Calculated properties

Calculations on Nb2MnSi2 (niobium manganese silicide) in C2/m, no. 12 with r2SCAN meta-GGA yield a bulk modulus of 182 GPa.

Calculations on orthorhombic WF6 with r2SCAN+rVV10 yield a bulk modulus of 15 GPa.

Calculations on Ba2InBi2 intermetallic in P4/mbm, no. 127 with r2SCAN+rVV10 yield a bulk modulus of 32 GPa.

With r2SCAN meta-GGA, we obtain for MnAu5Zn6 intermetallic in Immm, no. 71 a bulk modulus of 123 GPa.

With r2SCAN meta-GGA, we obtain for HgCd2 intermetallic in I4/mmm, no. 139 a bulk modulus of 49 GPa.

Calculations on NiSnO3 in R3c with r2SCAN+U yield a bulk modulus of 195 GPa.

With r2SCAN meta-GGA, we obtain for Nb6WSn in Pm-3 a bulk modulus of 189 GPa.

With r2SCAN meta-GGA, we obtain for Y3Zr3IrTe2 (yttrium zirconium iridium telluride) in P-62m, no. 189 a bulk modulus of 84 GPa.

Calculations on Ca2Cu3ZnGe4 (calcium copper zinc germanide) in P-4m2, no. 115 with r2SCAN meta-GGA yield a bulk modulus of 84 GPa.

Calculations on La2RuGa2 intermetallic in C2/m, no. 12 with r2SCAN meta-GGA yield a bulk modulus of 67 GPa.

Calculations on CoAs2Te2O10 in P-1, no. 2 with r2SCAN+U yield a bulk modulus of 120 GPa.

With r2SCAN meta-GGA, we obtain for MgIn6Ga intermetallic in P4/mmm, no. 123 a bulk modulus of 45 GPa.